First-principles data

compound	space group	system	functional	remark	result
beta-TeO2	Pbca	S_O defect, 8c (0.21, 0.08, 0.67)	DFT-HSE06	further charges may be stable	trap level Et − Ev (+4/+2) 0.90 eV; trap depth Ec − Et (+4/+2) 2.40 eV; trap level Et − Ev (+2/0) 0.90 eV; trap depth Ec − Et (+2/0) 2.39 eV
monoclinic scandium indium fluoride (ScInF4)	C2/c	H_i defect, growth conditions giving the lowest defect formation energy	r²SCAN with HSE06 band edges	-	formation energy with the Fermi level at midgap 1.79 eV